DFT results

* C1 Mn4 N1 Zn2 in P$\bar{3}$m1, No. 164: r²SCAN energy of formation -0.22 eV/atom
* Bi1 Mn1 S5 Sr2 in Cmc2$_{1}$, No. 36: r²SCAN energy of formation -1.43 eV/atom
* Ag1 K1 O6 P2 in P2$_{1}$/c, No. 14: r²SCAN energy of formation -2.08 eV/atom
* Nb2Rh5Si in Pbam: r²SCAN energy of formation -0.66 eV/atom
* K3 Pu2 Te6 Y1 in C2/m, No. 12: r²SCAN+rVV10 energy of formation -1.53 eV/atom
* Sr3CaSi8 in R32: r²SCAN energy of formation -0.41 eV/atom
* Ge1 S1 Se1 in P2$_{1}$/c, No. 14: r²SCAN+rVV10 energy of formation -0.34 eV/atom
* EuY2Cu2Al7 in R-3m: r²SCAN energy of formation -0.51 eV/atom
* In8GaSn6 in R-3: r²SCAN energy of formation 0.11 eV/atom
* Bi2In3O8 in C2/m: r²SCAN energy of formation -1.47 eV/atom
* Ca1 Hf1 O3 in P4mm, No. 99: r²SCAN energy of formation -3.52 eV/atom; vs observed: Ca1 Hf1 O3 (Pnma): formation enthalpy -433 kcal/mol (298 K)
* Cs1 Hg1 in P$\bar{1}$, No. 2: r²SCAN energy of formation -0.25 eV/atom